Calculated properties

| Formula | Symmetry | System | Method | Remark | CQ(⁴⁷Ti) [MHz] |
|---|---|---|---|---|---|
| rutile TiO2 | P42/mnm | Cr on Ti's site, charge -1, spin 3/2, about D2h symmetry, nucleus: Ti with 6 O at 1.89 to 2.00 Å, 2.91 Å from the atom with the most spin, mean of 2 alike | DD-PBE0 on HSE06 geometries | not checked against measurements | -17.5 |
| hafnium dioxide | #29 | C incorporated on the O sublattice complexed with Ti incorporated on the Hf sublattice, charge -1, spin 1/2, on the O site with 3 Hf at a mean 2.10 Å, about C1 symmetry, nucleus: Ti with 1 C at 1.89 Å and 6 O at 2.07 to 2.38 Å, part of the defect, 1.89 Å from the atom with the most spin | r2SCAN on HSE06 geometries | not checked against measurements; this charge is never the stable one; the electron may be partly the host's own | -50.9 |
| germanium-I | - | Ti interstitial, at the measured lattice, charge +2, spin 1, about C3v symmetry, nucleus: Ti with 10 Ge at 2.57 to 2.93 Å, part of the defect and with the most spin | DD-PBE0 on HSE06 geometries | not checked against measurements | 13.6 |
| wurtzite AlN | P63mc | Ca on Al's site next to Ti on Al's site, charge -1, spin 1/2, about Cs symmetry, nucleus: Ti with 4 N at 1.90 to 2.05 Å, part of the defect and with the most spin | r2SCAN on HSE06 geometries | not checked against measurements | 23.3 |